| compound | system | theory | remark | result |
|---|---|---|---|---|
| N DB with three Ga back bonds near the Al2SiO5/(0001) GaN interface | 1.1 Å into the GaN from interface 2, the N face, (000-1), of GaN against Al2SiO5, total charge 0, reaction: among the atoms of N• + H2, a step that breaks N-H and forms N-H | HISS | one path at one site in one model; a more direct path may be much lower; the dangling bond's spin starts on another atom; not checked against measurements | ΔE_TS vs. DB⁰ + H2(g) 0.86 eV |
| silicon dangling bond back-bonded to one oxygen and two germanium atoms near the interface of HfO2/SiO2 on Si0.75Ge0.25(001) biaxially strained to match silicon | 0.4 Å into the Si0.75Ge0.25 from interface 4, the lower (001) face of Si0.75Ge0.25 against SiO2, total charge 0, reaction: among the atoms of Si• + H2S, a step that breaks Hf-S and forms Si-S and Hf-H | HSE06 + transition-state theory with a kT/h prefactor | one path at one site in one model; a more direct path may be much lower; not checked against measurements | log10 of the ZPE-corrected forward rate constant in s⁻¹ at 125 °C 5.6; log10 of the ZPE-corrected forward rate constant in s⁻¹ at 400 °C 8.8; base-10 logarithm of the reverse rate constant (s⁻¹) including zero-point energy at 125 °C 10.0; base-10 logarithm of the reverse rate constant (s⁻¹) including zero-point energy at 400 °C 11.4 |
| gas-phase dissociative ionization e⁻ + TiCpMe → TiCp + CH3⁺ + 2 e⁻ | - | ωB97M-V//ωB97X-D3(BJ) | not checked against measurements; a ground state's spin is unsure | thermochemical threshold at 0 K 12.79 eV |
| amorphous Si3N4 with 4.3 NH2 and 4.3 NH per nm² | tetrakis(dimethylamido)titanium adsorbed on a full inhibitor layer of acetic acid (bound by AcOH + NH2* → C2H3O2* + NH3; 4.3 per nm²), 1.16 nm² cell | optB88-vdW//r2SCAN+rVV10 | not checked against measurements; one patch of a glass that a learned potential made; the slab has a lower form | energy of molecular adsorption, with negative values meaning bound -1.12 eV |